Sr₃CaO₄ (Pm3̄m, cubic), holes
functional: r2SCAN+SOC
Seebeck coefficient at 600 K (doping 1e+18 per cm³): 835 μV/K
Seebeck coefficient at 600 K (doping 1e+19 per cm³): 637 μV/K
Seebeck coefficient at 600 K (doping 1e+20 per cm³): 441 μV/K
Seebeck coefficient at 600 K (doping 1e+21 per cm³): 256 μV/K

LiMgAuSn (F-43m), holes
functional: HSE06+SOC
Seebeck coefficient at 600 K (doping 1e+18 per cm³): -1 μV/K
Seebeck coefficient at 600 K (doping 1e+19 per cm³): -1 μV/K
Seebeck coefficient at 600 K (doping 1e+20 per cm³): -1 μV/K
Seebeck coefficient at 600 K (doping 1e+21 per cm³): 2 μV/K